Simulation summary

Formula & System & Functional & Remark & Plane-resolved DOS at E = E_F in cation plane no. 13 [per eV per cation] & Plane-resolved DOS at E = E_F in cation plane no. 14 [per eV per cation] & Plane-resolved DOS at E = E_F in cation plane no. 15 [per eV per cation] & Plane-resolved DOS at E = E_F in cation plane no. 16 [per eV per cation] & Plane-resolved DOS at E = E_F in cation plane no. 17 [per eV per cation] \\
\hline
T-phase (P4mm) BaTiO3 (001) layer between two grounded Pt (001) contacts & 17 cation planes thick, ending in TiO2, at -2% biaxial strain, fcc Pt strained to fit the film, abrupt single-domain model, planes counted from the interface that the polarization points away from & r2SCAN+rVV10 & not checked against measurements & 0.041 & 0.0013 & 0.18 & 0.016 & 0.15 \\
tetragonal (P4mm) BaTiO3(001) sandwiched between RuO2-terminated SrRuO3(001) electrodes under short-circuit conditions & 17-cation-layer film, BaO termination, biaxial epitaxial strain of -3%, SrRuO3 (cubic perovskite) strained to the film lattice, abrupt monodomain model, polarization pointing from the first layer to the last & r2SCAN+rVV10 & not checked against measurements & 2.5e-06 & 0.00061 & 0.00041 & 0.019 & 0.026 \\
T-phase (P4mm) PbTiO3 (001) layer between two grounded Pt (001) contacts & 17 cation planes thick, ending in PbO, at -3% biaxial strain, fcc Pt strained to fit the film, abrupt single-domain model, planes counted from the interface that the polarization points away from & r2SCAN+rVV10 & not checked against measurements & 8.9e-05 & 0.00026 & 0.0021 & 0.0084 & 0.069 \\
shorted MIM structure with nickel-terminated NiAl(001) plates and a (001)-oriented P4mm KNbO3 insulator & 17-cation-layer film, NbO2 termination, CsCl-structured NiAl strained to the film lattice, abrupt monodomain model, polarization pointing from the first layer to the last & r2SCAN+rVV10 & not checked against measurements & 0.32 & 0.0048 & 0.44 & 0.0085 & 0.58 \\
shorted MIM structure with rhodium-terminated RhAl(001) plates and a (001)-oriented P4mm BaTiO3 insulator & 17-cation-layer film, BaO termination, CsCl-structured RhAl strained to the film lattice, abrupt monodomain model, polarization pointing from the first layer to the last & r2SCAN+rVV10 & not checked against measurements; the electrode is strained by up to 5.7% & 4.1e-06 & 0.0013 & 0.00036 & 0.021 & 0.042 \\